Calculated properties

Ti2TaCo3 (Cm) / LDA (VWN) / electronic density of states near the Fermi level (within about 0.4 eV) 1.004 states/eV per atom
HfTaTi2O8 (Pmmm), (001) in-plane biaxial strain of +0.5% / GGA-PBEsol / electronic density of states near the Fermi level (within about 0.4 eV) 0.441 states/eV per atom / near-EF spin polarization 27.14 % / max. atomic spin moment ms 0.363 μB / elastic strain energy 0.876 meV per atom / ⟨σ∥⟩ (tension positive) 2.808 GPa
HfZrCN (Cm) / TPSS / electronic density of states near the Fermi level (within about 0.4 eV) 0.238 states/eV per atom
C5Si7 (P3m1) / TPSS / electronic density of states near the Fermi level (within about 0.4 eV) 0.184 states/eV per atom
ordered Mo0.25W0.75Te2 (Pm), under uniaxial strain of -1.2% in the [100] direction / PBE+D3(BJ) / electronic density of states near the Fermi level (within about 0.4 eV) 0.296 states/eV per atom / elastic strain energy 1.532 meV per atom / uniaxial stress (tension positive) -1.716 GPa
MoRuN2 (Cmc21) / GGA-PBE / electronic density of states near the Fermi level (within about 0.4 eV) 0.614 states/eV per atom
ZrAl5C6 (C2/m) / PW91 / electronic density of states near the Fermi level (within about 0.4 eV) 0.526 states/eV per atom
VPtS2Se2 (P-3m1), (0001) in-plane biaxial strain of -1.6% / PBE+D3(BJ) / electronic density of states near the Fermi level (within about 0.4 eV) 0.453 states/eV per atom / near-EF spin polarization 53.74 % / max. atomic spin moment ms 1.219 μB / elastic strain energy 3.289 meV per atom / ⟨σ∥⟩ (tension positive) -1.911 GPa
TiN (titanium nitride) (P63/mmc) / GGA-PBE / electronic density of states near the Fermi level (within about 0.4 eV) 0.459 states/eV per atom
YVAs2 (P4/mmm), -3% biaxial strain in the (001) plane / DFT-LDA / electronic density of states near the Fermi level (within about 0.4 eV) 0.728 states/eV per atom / max. atomic spin moment ms 2.140 μB
ZrSn3S6Te2 (Cm) / GGA-PBE / electronic density of states near the Fermi level (within about 0.4 eV) 0.219 states/eV per atom
NbRuN2 (P-6), at 6 GPa / GGA-PBE / electronic density of states near the Fermi level (within about 0.4 eV) 0.610 states/eV per atom
Ti2AlN3 (P63mc) / optB88-vdW / electronic density of states near the Fermi level (within about 0.4 eV) 0.425 states/eV per atom
Al2B4N3P3 (P3m1) / r2SCAN meta-GGA (remark: doubtful: the average over energy may be far from the value at the Fermi level itself, and can even change the other way) / electronic density of states near the Fermi level (within about 0.4 eV) 0.276 states/eV per atom
TiRuO4 (P21/c) / DFT-LDA / electronic density of states near the Fermi level (within about 0.4 eV) 0.692 states/eV per atom / max. atomic spin moment ms 0.013 μB
SnReS3Se (P3m1) / PBE+D3(BJ) / electronic density of states near the Fermi level (within about 0.4 eV) 0.422 states/eV per atom
Co3Ni3Sn4S4 (Cm), +1.6% biaxial strain parallel to (001), zero out-of-plane strain / r2SCAN meta-GGA / electronic density of states near the Fermi level (within about 0.4 eV) 0.599 states/eV per atom
ordered Hf0.2Ti0.8Se2 (P-3m1), under uniaxial strain of -0.75% in the [1-100] direction / optB88-vdW / electronic density of states near the Fermi level (within about 0.4 eV) 0.287 states/eV per atom
Hf4Nb2CN5 (P-3m1) / GGA-PBEsol / electronic density of states near the Fermi level (within about 0.4 eV) 0.242 states/eV per atom
AgCu5Sn6 (P-3m1) / GGA-PBEsol / electronic density of states near the Fermi level (within about 0.4 eV) 0.326 states/eV per atom
WNb3S8 (P-6m2) / LDA (VWN) (remark: doubtful) / electronic density of states near the Fermi level (within about 0.4 eV) 0.519 states/eV per atom
CoCuAl (Pm), at p = 5 GPa / GGA-PBE / electronic density of states near the Fermi level (within about 0.4 eV) 0.808 states/eV per atom / near-EF spin polarization -37.34 % / max. atomic spin moment ms 0.947 μB
CoAgAl2 (P4/mmm), spins alternating (110) planes / GGA-PBEsol / electronic density of states near the Fermi level (within about 0.4 eV) 0.475 states/eV per atom / max. atomic spin moment ms 0.000 μB / total energy with respect to the ferromagnetically initialised solution 21.29 meV per Co atom
NbWMo2Se8 (P-6m2) / rev-vdW-DF2 / electronic density of states near the Fermi level (within about 0.4 eV) 0.251 states/eV per atom